{"compound": "ordered ZnS0.25Se0.75", "space_group": "I-42m, #121", "method": "r2SCAN+D3(BJ)-ATM", "⟨ε∞⟩": 6.158, "isotropically averaged refractive index n(λ → ∞)": 2.482, "birefringence n∥ − n⊥ relative to the optic axis": 0.001}
{"compound": "hexagonal zinc telluride", "space_group": "P6_3mc, #186", "method": "DFT (PBEsol)", "remark": "doubtful", "⟨ε∞⟩": 8.746, "isotropically averaged refractive index n(λ → ∞)": 2.957, "experiment": "ZnTe (F-43m): electronic permittivity = 7.28 (300 K); ZnTe (zincblende, F-43m): refractive index = 2.7 (300 K)"}
{"compound": "ordered In0.25Ga0.75P", "space_group": "P3m1, #156", "method": "r2SCAN+D3(BJ)", "remark": "doubtful", "⟨ε∞⟩": 9.242, "isotropically averaged refractive index n(λ → ∞)": 3.040}
{"compound": "In4SrBaO8", "space_group": "Pm, #6", "method": "AK13", "⟨ε∞⟩": 3.605, "isotropically averaged refractive index n(λ → ∞)": 1.899}
{"compound": "Cd3MgS2Se2", "space_group": "Fmm2, #42", "method": "DFT (PBEsol)", "remark": "doubtful", "⟨ε∞⟩": 6.192, "isotropically averaged refractive index n(λ → ∞)": 2.488}
{"compound": "Cs2SN2", "space_group": "R-3m", "method": "DFT (PBEsol)", "remark": "doubtful", "⟨ε∞⟩": 5.908, "isotropically averaged refractive index n(λ → ∞)": 2.431}
{"compound": "NaCl-type barium polonide", "method": "r2SCAN+D4", "⟨ε∞⟩": 6.054, "isotropically averaged refractive index n(λ → ∞)": 2.460, "birefringence n∥ − n⊥ relative to the optic axis": 0.000}
{"compound": "Cd2ZnBeSeTe3", "space_group": "Amm2, #38", "method": "DFT (PBEsol)", "remark": "doubtful", "⟨ε∞⟩": 8.444, "isotropically averaged refractive index n(λ → ∞)": 2.906}
{"compound": "TlSr2IO6", "space_group": "R3, #146", "method": "AM05", "⟨ε∞⟩": 4.013, "isotropically averaged refractive index n(λ → ∞)": 2.003, "birefringence n∥ − n⊥ relative to the optic axis": -0.038}
{"compound": "high-temperature hexagonal barium aluminum oxide", "system": "+5.4% [1-100]/[0001] shear strain", "method": "DFT-LDA", "⟨ε∞⟩": 3.050, "isotropically averaged refractive index n(λ → ∞)": 1.746, "experiment": "unstrained BaAl2O4 (P63): refractive index = 1.683 (at 589 nm)"}
{"compound": "BiAuNaRb", "space_group": "Ama2, #40", "method": "EV93", "remark": "doubtful", "⟨ε∞⟩": 10.48, "isotropically averaged refractive index n(λ → ∞)": 3.238}
{"compound": "BiLaNa2Se4", "space_group": "P2/m, #10", "method": "DFT (PBEsol)", "⟨ε∞⟩": 7.852, "isotropically averaged refractive index n(λ → ∞)": 2.802}